formula  symmetry  system  method  remark  result
In2Ga2AlSb5  I-4m2  -  r2SCAN  -  c13 36.37 GPa; c33 76.67 GPa; c44 35.61 GPa; ν_VRH 0.260; estimated Vickers hardness (empirical correlation) 4.257 GPa; vL (polycrystal) 4.049 km s⁻¹
MnInCd  Pmmm  -  r2SCAN  -  heat of formation 0.01 eV/atom
CdCo3O4  R3m  -  PBEsol  not the ground state  heat of formation -0.68 eV/atom
GaVO4  I-4  -  vdW-DF-C09  -  CBM effective mass 2.72 mₑ
PdNi2Al  P4/mmm  at 7.5 GPa  r2SCAN  -  relative volume change -3.515 %
K2AlTlTe4  I-42m  -  BEEF-vdW  -  K0 17 GPa
Ba2Sr3LaCa6  I4mm  -  PET-OMat-S (machine-learned potential)  -  cell volume per atom 47.8 Å^3/atom
CsBrF2  Pnnm  +0.5% (010) biaxial strain  r2SCAN  without LO-TO splitting  top zone-centre optical mode 449 cm-1
K2SeS  P63mc  +3% (0001) biaxial strain  PBEsol  -  cell volume per atom 32.1 Å^3/atom
In3NAs2  P3m1  +2% (10-10) biaxial strain  r2SCAN  without LO-TO splitting  top zone-centre optical mode 481 cm-1
NbTa4  I4/mmm  at the lattice parameters of NbW4  HSE06  -  electronic density of states near the Fermi level (within about 0.2 eV) 1.045 states/eV per atom
Ga3AlNAs3  P3m1  -  r2SCAN  -  cell volume per atom 19.8 Å^3/atom